First-principles data

Task: estimate the HSE06 on r2SCAN geometries result for a Zn atom (bonded to 4 O; 3.10 Å from the defect) at interstitial H (charge +1; as a hydroxyl; nearest metals Zn at 2.5 Å, In at 2.6 Å, Ga at 2.9 Å, Zn at 2.9 Å and Zn at 3.1 Å) in amorphous InGaZnO4 (cooled at 3 K/ps) (remark: such values missed their lab check; a learned potential made the glass; includes a lasting rearrangement of the glass).
Answer: ⁶⁷Zn NMR quadrupolar coupling parameter C_Q 33.8 MHz

Task: estimate the r2SCAN+rVV10 result for a C atom (bonded to 3 H and Al) of intact adsorbed AlMe2Cl on bare (001) surface of C54-TiSi2 (coverage = 0.64/nm2) (remark: the thin slab distorts; the surface is metastable, as it has a lower form; at best metastable, as a reacted form is lower).
Answer: C–H bond length 1.09 Å, C–Al bond length 1.96 Å and height above the topmost non-hydrogen atom of the adsorbate-free surface 3.6 Å